First-principles data

Compound; Symmetry; System; Method; Remark; Gallium-69 contact hyperfine constant [MHz]; Ga-69 dipolar hyperfine constant A_dip (A∥ = A_iso + 2A_dip) [MHz]
monoclinic InGaZnO₄; #10; Li_Zn center, Ga and Zn ordered in rows, charge +1, spin 1, about C1 symmetry, nucleus: Ga with 4 O at 1.84 to 1.87 Å, 2.66 Å from the atom with the most spin; r²SCAN on HSE06 geometries; "the isotropic part lacks core polarization; in a test radical the isotropic part was over 25% off the all-electron value"; -18.0; -0.25
GaN; -; B_Ga-v_Ga associate, charge -2, spin 1/2, about C1 symmetry, nucleus: Ga with 4 N at 1.94 to 2.00 Å, 3.25 Å from the atom with the most spin; PBEsol on HSE06 geometries; the isotropic part lacks core polarization; -8.53; 0.50